Simulation summary

According to PET-OMat-S (machine-learned potential), a neutral silicon-on-magnesium antisite in MgRuCoSi (F$\bar{4}$3m) (32-atom simulation cell, with respect to the elemental phases) has a defect formation energy of -1.8 eV. According to SevenNet-l3i5 (machine-learned potential), a neutral nitrogen vacancy (site 2 of 6) in In$_{2}$AlN$_{3}$ (P3m1) (36-atom simulation cell, with respect to the elemental phases) has a defect formation energy of 1.2 eV. According to SG4, a neutral zirconium vacancy (16-fold site) in Zr$_{4}$ZnO$_{2}$ (P2$_{1}$/m) (28-atom simulation cell, with respect to the elemental phases) (remark: doubtful: it includes the strain energy of another functional's geometry) has a defect formation energy of 2.5 eV. At the PBEsol level, a neutral Ag vacancy in Li2CaAg2As2 (R-3m) (28-atom cell, from the pure elements) shows a defect formation energy of 0.5 eV. At the r2SCAN+SOC level, a neutral strontium vacancy (site 1 of 7) in BaSr$_{15}$ (P4/mmm) (Sr-rich limit, 32-atom supercell) (remark: doubtful: it includes the strain energy of another functional's geometry) shows a defect formation energy of 1.2 eV. According to PBEsol, a neutral nitrogen vacancy (next to 3 Nb and 3 W) in TiNbWN$_{3}$ (P3m1) (24-atom simulation cell, with respect to the elemental phases) has a defect formation energy of 3.9 eV. At the r2SCAN+rVV10 level, a neutral strontium-on-barium antisite in BaSr$_{2}$Cu (R3m) (28-atom simulation cell, with respect to the elemental phases) shows a defect formation energy of 0.0 eV. According to HSE06, a neutral cadmium-on-tellurium antisite (site 1 of 3) in CdHg$_{6}$SeTe$_{6}$ (Imm2) (28-atom simulation cell, with respect to the elemental phases) (remark: doubtful: it includes the strain energy of another functional's geometry) has a defect formation energy of 2.1 eV.